DFT results

Task: estimate the r2SCAN result for an In atom (bonded to 5 O; 3.12 Å from the defect) at interstitial H (charge +1; as a hydroxyl; nearest metals Zn at 2.3 Å, Zn at 2.4 Å, In at 2.6 Å, Zn at 2.7 Å and Ga at 2.9 Å) in amorphous InGaZnO4 of low density (4.75 g/cm³) (remark: such values missed their lab check, which had only other elements; a learned potential made the glass).
Answer: ¹¹⁵In C_Q 337 MHz and EFG asymmetry parameter η 0.27

Task: estimate the r2SCAN result for K3Au5Tl (Imma) (at the r2SCAN equilibrium geometry, lattice constants ordered a < c < b).
Answer: Fermi velocity averaged over the Fermi surface 5.23 ×10⁵ m/s

Q: What does PBEsol give for the Al vacancy on Al-terminated D022 Al3Hf(112) (top atoms shifted to the lowest form found in the cut's own cell) (remark: the same calculation in r2SCAN missed its lab check on pure metals' adatoms; its lowest form is Hf vacancy plus Hf on Al's site)?
A: The hopping barrier along [11-1] is 1.86 eV, the diffusion activation energy parallel to [11-1], including the defect formation energy, for the stoichiometric crystal at 300 °C is 2.85 eV, the saddle-point energy for migration along [11-1] relative to the path's lowest metastable state is 1.44 eV, the hopping barrier across [11-1] is 0.91 eV, the diffusion activation energy Q = E_f + E_m across [11-1], stoichiometric crystal at 300 °C is 1.90 eV and the E_TS − E(lowest metastable state) on the migration path across [11-1] is 0.50 eV.

Q: What does ωB97M-V//ωB97X-D3(BJ) give for the reactant complex of the gas-phase reaction Si(CH3)3(NHSi(CH3)3) + Si(OH)(NH2)3 → Si(CH3)3(OSi(NH2)3) + Si(CH3)3(NH2) (singlet; second reactant: a molecular model of a silanol on nitride; surface modeled: silicon nitride) (remark: not checked against measurements)?
A: The 298 K enthalpy referenced to the isolated reactants is -33.8 kJ mol⁻¹.

Q: What does CCSD(T)//ωB97X-D3(BJ) give for the gas-phase dissociative electron attachment e⁻ + PhNHMe → Ph⁻ + NHMe (parent molecule: N-methylaniline) (remark: not checked against measurements)?
A: The E_th (thermochemical, 0 K) is 3.15 eV.

Q: What does RPBE at r2SCAN's lattice give for the Y(Zr)-H(i) associate in baddeleyite (ZrO2) (charge 0, C1 symmetry, local vibrational mode: the 2nd highest of 2, a bend or wag of H across its bond to O)?
A: The harmonic vibrational wavenumber is 846 cm-1.

Task: estimate the transition-state theory on r2SCAN+rVV10 result for the reaction O-H* + HfCpCl3 → O-Hf(C5H5)Cl2* + HCl (HfCpCl3 = trichloro(cyclopentadienyl)hafnium) on native oxide of molybdenum, modeled as amorphous MoO3 with 4.1 OH per nm² (surface cell area 1.46 nm², p = 10 Pa) (remark: not checked against measurements; one patch of a glass that a learned potential made).
Answer: −k_B d ln k_des/d(1/T) of the gaseous product at 250 °C 0.56 eV, log10 of the prefactor of desorption of the gaseous product in s⁻¹ at 250 °C 16.0 and log10 of the first-order rate constant for desorption of the gaseous product in s⁻¹ at 250 °C 10.6

Q: What does r2SCAN+rVV10 give for wurtzite GaN with Er on 33.3% of the cation sites (stress-free, one quasi-random Ga32Er16N48 cell, lowest unconstrained path found for polarization reversal in 48 formula units) (remark: not checked against measurements)?
A: The switching barrier E_b is 64.5 meV per formula unit.